First-principles data

[B2GP-PLYP-D3(BJ)//ωB97X-D3(BJ)] electron-impact ion-pair formation of Li⁺ and H⁻ from gas-phase LiH (remark: not checked against measurements): thermochemical threshold energy at 0 K = 7.21 eV
[CCSD(T)//ωB97X-D3(BJ)] loss of SH from VCl3(SH) to give VCl3 in the gas phase (remark: not checked against measurements; some of this molecule's thresholds have a large triples correction): bond dissociation energy at 0 K = 2.47 eV